## orthorhombic BaRhGe$_{2}$ (Cmcm, no. 63)
r²SCAN results
electronic DOS at the Fermi energy: 0.51 per eV per atom

## CaSn2Te4 (Cmcm)
r²SCAN+rVV10 results
electronic DOS at the Fermi energy: 0.065 per eV per atom

## monoclinic CaPd$_{2}$Bi$_{2}$ (P2$_{1}$/m, no. 11)
r²SCAN results
electronic DOS at the Fermi energy: 0.47 per eV per atom

## tetragonal W$_{2}$MnRh$_{9}$ (P4/mmm, no. 123)
r²SCAN results
electronic DOS at the Fermi energy: 0.55 per eV per atom

## hexagonal NiGa (P6/mmm, no. 191)
r²SCAN results
electronic DOS at the Fermi energy: 0.37 per eV per atom

## RhPt7Cu4 (P-3m1)
r²SCAN results
electronic DOS at the Fermi energy: 0.91 per eV per atom

## tetragonal BaPt$_{2}$Sn$_{2}$ (P4/nmm, no. 129)
r²SCAN results
electronic DOS at the Fermi energy: 0.47 per eV per atom

## orthorhombic Ba$_{3}$Rh$_{3}$In (Cmcm, no. 63)
r²SCAN results
electronic DOS at the Fermi energy: 0.52 per eV per atom